Simulation summary

an O vacancy with added H near the interface of monoclinic HfO$_2$(001) on amorphous SiO$_2$ (0.2 Å into the monoclinic HfO2 from interface 1) was studied in DFT-HSE06 (remark: one site in one model; a metastable level; the passivant doesn't stay bonded at the defect; the defect moves or rebonds away from this site; includes a wider rearrangement of the stack; its depth differs with its charge; this method missed its lab check), where its Fermi level above the monoclinic HfO$_2$ VBM at which charge states +2 and +1 have equal formation energy equals 2.42 eV.